Calculated properties

* V12Ge3Si (Pmmm): DFT-r2SCAN silicon electric field gradient (Vzz) -0.43 ×10²¹ V/m², electric field gradient asymmetry η at the silicon nucleus 0.37
* LiRbSiF₆ (P312, No. 149): DFT-r2SCAN rubidium electric field gradient (Vzz) -7.53 ×10²¹ V/m², electric field gradient asymmetry η at the rubidium nucleus 0.00, magnitude of e²qQ/h at the Rb site 24.3 MHz, highest ν_NQR(Rb) 12.2 MHz, lithium electric field gradient (Vzz) 0.045 ×10²¹ V/m², electric field gradient asymmetry η at the lithium nucleus 0.00
* La5P4S (I4/mmm): r2SCAN+rVV10 sulfur electric field gradient (Vzz) -0.78 ×10²¹ V/m², electric field gradient asymmetry η at the sulfur nucleus 0.00, magnitude of e²qQ/h at the S site 1.32 MHz, highest ν_NQR(S) 0.658 MHz
* C₄H₅CdClN₂O₃ (P2₁/c, No. 14): r2SCAN+rVV10 cadmium electric field gradient (Vzz) -3.73 ×10²¹ V/m², electric field gradient asymmetry η at the cadmium nucleus 0.63, chlorine electric field gradient (Vzz) -5.16 ×10²¹ V/m², electric field gradient asymmetry η at the chlorine nucleus 0.67, magnitude of e²qQ/h at the Cl site 10.2 MHz, highest ν_NQR(Cl) 5.46 MHz
* CsAgF3 (I4/mcm): DFT-r2SCAN cesium electric field gradient (Vzz) -0.28 ×10²¹ V/m², electric field gradient asymmetry η at the cesium nucleus 0.00, magnitude of e²qQ/h at the Cs site 0.023 MHz, highest ν_NQR(Cs) 0.005 MHz, silver electric field gradient (Vzz) -10.8 ×10²¹ V/m², electric field gradient asymmetry η at the silver nucleus 0.19
* PuYCsBr₆ (P3̄1c, No. 163): r2SCAN+U bromine electric field gradient (Vzz) -7.62 ×10²¹ V/m², electric field gradient asymmetry η at the bromine nucleus 0.83, magnitude of e²qQ/h at the Br site 56.9 MHz, highest ν_NQR(Br) 31.5 MHz
* SnZr₅ (P6̄2m, No. 189): DFT-r2SCAN tin electric field gradient (Vzz) -6.10 ×10²¹ V/m², electric field gradient asymmetry η at the tin nucleus 0.00
* Sr2Pd2Ge3 (Cmcm): DFT-r2SCAN palladium electric field gradient (Vzz) -2.86 ×10²¹ V/m², electric field gradient asymmetry η at the palladium nucleus 0.89, magnitude of e²qQ/h at the Pd site 45.6 MHz, highest ν_NQR(Pd) 12.3 MHz